We ran the Bethe-Salpeter equation (on r²SCAN's bands) on double perovskite NaBa2IO6 and found that its E_b^BSE (lowest singlet exciton) is 0.933 eV, its energy offset ΔE of the lowest optically bright exciton from the lowest singlet state is 812 meV and its ΔE_ST is 305.6 meV. When Na2LuInO4 (sodium lutetium indium oxide) (No. 166) is calculated with the Bethe-Salpeter equation (on r²SCAN's bands), the E_b^BSE (lowest singlet exciton) is 0.317 eV, the energy offset ΔE of the lowest optically bright exciton from the lowest singlet state is 296 meV and the ΔE_ST is 1.5 meV. When BaSbO2Cl (Cmcm) is calculated with the Bethe-Salpeter equation (on r²SCAN's bands), the E_b^BSE (lowest singlet exciton) is 0.788 eV and the ΔE_ST is 387.6 meV. When RbCl3 (Pnma) is calculated with the Bethe-Salpeter equation (on r²SCAN's bands), the E_b^BSE (lowest singlet exciton) is 2.570 eV, the energy offset ΔE of the lowest optically bright exciton from the lowest singlet state is 1646 meV, the energy of the first non-dark singlet exciton relative to the lowest singlet is 921 meV, the total oscillator strength density of the lowest-lying bright exciton is 0.15 per nm³, the lowest bright exciton oscillator strength for optimally polarised light is 0.4 per nm³ and the ΔE_ST is 663.2 meV. When KYOsH6 (potassium yttrium osmium hydride) (No. 216) is calculated with the Bethe-Salpeter equation (on r²SCAN's bands), the E_b^BSE (lowest singlet exciton) is 0.739 eV, the energy offset ΔE of the lowest optically bright exciton from the lowest singlet state is 256 meV, the total oscillator strength density of the lowest-lying bright exciton is 0.91 per nm³ and the ΔE_ST is 149.7 meV. When RbTlSe (Pnma) is calculated with the Bethe-Salpeter equation (on r²SCAN's bands), the E_b^BSE (lowest singlet exciton) is 0.387 eV and the ΔE_ST is 75.6 meV. We ran the Bethe-Salpeter equation (on r²SCAN's bands) on BaCaO2 (R-3m) and found that its E_b^BSE (lowest singlet exciton) is 0.449 eV, its energy offset ΔE of the lowest optically bright exciton from the lowest singlet state is 0.000 meV, its total oscillator strength density of the lowest-lying bright exciton is 0.35 per nm³ and its ΔE_ST is 52.9 meV. When CsAsS2O8 (No. 1) is calculated with the Bethe-Salpeter equation (on r²SCAN's bands), the E_b^BSE (lowest singlet exciton) is 1.445 eV, the energy offset ΔE of the lowest optically bright exciton from the lowest singlet state is 0.000 meV, the total oscillator strength density of the lowest-lying bright exciton is 2.43 per nm³ and the ΔE_ST is 861.3 meV. We ran the Bethe-Salpeter equation (on r²SCAN's bands) on Al2CF2 (No. 119) and found that its E_b^BSE (lowest singlet exciton) is 0.471 eV, its energy offset ΔE of the lowest optically bright exciton from the lowest singlet state is 0.000 meV, its total oscillator strength density of the lowest-lying bright exciton is 0.15 per nm³ and its ΔE_ST is 37.7 meV. When Hf2GeSiO8 (No. 119) (gap: G0W0) is calculated with the Bethe-Salpeter equation (on r²SCAN's bands), the E_b^BSE (lowest singlet exciton) is 0.554 eV and the energy of the first non-dark singlet exciton relative to the lowest singlet is 79 meV. We ran the Bethe-Salpeter equation (on r²SCAN's bands) on Sn2(BO3)Br (No. 150) and found that its E_b^BSE (lowest singlet exciton) is 0.371 eV, its energy offset ΔE of the lowest optically bright exciton from the lowest singlet state is 0.000 meV, its total oscillator strength density of the lowest-lying bright exciton is 3.18 per nm³, its lowest bright exciton oscillator strength for optimally polarised light is 4.8 per nm³ and its ΔE_ST is 299.6 meV. When Rb6O2Te (No. 162) is calculated with the Bethe-Salpeter equation (on r²SCAN's bands), the E_b^BSE (lowest singlet exciton) is 0.477 eV, the energy offset ΔE of the lowest optically bright exciton from the lowest singlet state is 293 meV and the total oscillator strength density of the lowest-lying bright exciton is 0.13 per nm³.